DFT results

Compound, Space group, Case, lab value, Method, Remark, Result
La₃In₂Ga, "P3̄m1, No. 164", "(101̄0) facet, d_slab = 14.1 Å", -, r2SCAN+SOC, doubtful: it includes the strain energy of another functional's geometry, surface formation energy 0.91 J m⁻²
ordered Ba₀.₅Ca₁.₅Ge, "Pmc2₁, No. 26", -, -, PBEsol, without LO-TO splitting, ω_max(Γ) 207 cm^-1
ordered In₀.₇₅Ga₀.₂₅Te₀.₇₅Se₀.₂₅, "Cm, No. 8", -, -, r²SCAN, -, length of lattice vector a 6.874 Å; cell length b 12.08 Å; c-axis length 6.943 Å; β angle of the conventional unit cell 119.5 degrees
Ti₆VMoC₄, "R3m, No. 160", "neutral Vac_{Ti} defect (site 1 of 2), calculated in a cell of 24 atoms", -, r2SCAN+SOC, -, average DOS within approximately ±0.4 eV of the Fermi level 0.603 states/eV per atom
Hf₄TaSe₅Te₅, "P3m1, No. 156", "neutral Fᵢ defect, calculated in a cell of 45 atoms", -, r²SCAN, "doubtful: the cells may differ in a second way, such as a distortion that only some of them made, so their differences needn't come from the stated change", average DOS within approximately ±0.4 eV of the Fermi level 0.224 states/eV per atom
MoTaAs3, C2/m, -, -, PBEsol, -, calculated bandgap energy 0.00 eV
Zr2VN2, C2/m, "(110) surface, 12.3 Å film", -, LDA, -, E_vac − EF 2.45 eV
CoAgAl2, Fm-3m, "(110) surface, 8.5 Å film", -, PBEsol, -, average DOS within approximately ±0.2 eV of the Fermi level 0.520 states/eV per atom
MoSn2, I4/mcm, "neutral Mo-on-Sn antisite, 24-atom cell", -, PBEsol, -, average DOS within approximately ±0.4 eV of the Fermi level 0.594 states/eV per atom
ordered CdTe₀.₃₇₅Se₀.₅S₀.₁₂₅, "Cm, No. 8", -, -, SevenNet-l3i5 (machine-learned potential), -, transverse acoustic velocity vT in polycrystalline form 1.513 km/s; θD from the mean sound velocity 160.2 K
La₆PtZn₅, "Cmmm, No. 65", "(100) facet, d_slab = 7.8 Å", -, SevenNet-0 (machine-learned potential), -, surface formation energy 0.58 J m⁻²
LaNiCuSi₂, -, "film, in (100) orientation,, approximately 8 Å thick, indexed in the ordered unit cell, with Zn on the outermost Cu sites", -, HSE06, -, average DOS within approximately ±0.2 eV of the Fermi level 0.367 states/eV per atom
Hf₄TaMo₃Ge₄, "Pm, No. 6", -, -, BEEF-vdW, -, volume 17.6 Å^3/atom
ZnSe, "R3m, No. 160", "(112̄0) facet, d_slab = 10.0 Å", ZnSe (F-43m): ionisation energy = 6.7 eV (approximate), HSE06, -, ionization potential (IP) 6.36 eV
HfPdBi, "P6̄2m, No. 189", -, -, PBEsol+DMFT, -, maximum dynamically screened moment of a d shell in the paramagnetic state 0.007 μB; largest unscreened (instantaneous) d-shell local moment 0.678 μB; effective mass enhancement 1.005
Sc₃Cu₆Ga₅, "C2/m, No. 12", "neutral Scᵢ defect, calculated in a cell of 28 atoms", -, r2SCAN+SOC, -, average DOS within approximately ±0.4 eV of the Fermi level 0.422 states/eV per atom
NbW₃Se₄Te₄, "P3m1, No. 156", "Ga_{W} defect (site 2 of 3), 1 in every 9 substituted", -, r2SCAN+rVV10, -, average DOS within approximately ±0.4 eV of the Fermi level 0.394 states/eV per atom
CsCuBi₂S₄, "Cmcm, No. 63", "Cl_{S} defect (next to 2 Cu), dopant: Cl, 6.25%", -, r²SCAN, -, calculated maximum gap around the Fermi energy 0.675 eV; calculated HOMO-LUMO gap 0.000 eV
Cu₇Al₃, "C2/m, No. 12", "(100) facet, d_slab = 12.8 Å", -, HSE06, -, E_vac − EF 4.22 eV
CaAg₂GeS₄, "I222, No. 23", -, -, MACE-MPA-0+D3(BJ) (machine-learned potential), -, volume 20.7 Å^3/atom
MnCu3Al6, P3m1, "(11-20) surface, 4.1 Å film", -, HSE12s, doubtful: it includes the strain energy of another functional's geometry, surface formation energy 0.92 J m⁻²
Ba₂Ir₃AgSn₄, "P4̄m2, No. 115", "neutral V_{Ba} defect, 30-atom supercell, elemental reference states", -, PBEsol, -, defect formation enthalpy ΔHf 3.67 eV
Ti₂IrSi₂, "C2/m, No. 12", "Mn_{Ir} defect, 1 in every 6 substituted", -, r2SCAN+rVV10, -, average DOS within approximately ±0.4 eV of the Fermi level 0.594 states/eV per atom
MgIn₂P₂, "P6₃/mmc, No. 194", -, -, HSE06, -, calculated bandgap energy 0.00 eV